Calculated properties

| Crystal | Space group | System | Functional | Remark | Substitution energy [eV] |
|---|---|---|---|---|---|
| AlB2-type chromium diboride | - | titanium on the chromium site, 1 out of 8 | DFT (PBEsol) | doubtful | -2.25 |
| rhombohedral TlKI2 | R-3m, #166 | cadmium on the thallium site, 1 out of 7 | MS-PBEl | doubtful: it includes the strain energy of another functional's geometry | 1.52 |